{"formula": "amorphous SiO2 with 4.1 OH per nm², carrying the product of O-H* + Ru(EtCp)(dmpd) → O-Ru(EtCp)* + Hdmpd", "case": "reaction Ru(EtCp)* + H2 → RuH* + EtCpH, 1.45 nm² cell, gas at 10 Pa", "xc": "transition-state theory on HSE06-D3(BJ)//r2SCAN+rVV10", "remark": "not checked against measurements; a structure isn't fully relaxed; one patch of a glass that a learned potential made; the precursor's own reaction is doubtful; the reference surface isn't in its lowest form; the reference surface relaxed to a lower form; the slab has a lower form; with estimated vibrations", "Arrhenius desorption energy E_des of the gaseous product, T = 250 °C [eV]": 3.51, "250 °C desorption rate constant of the gaseous product, as log10(k/s⁻¹)": -14.5}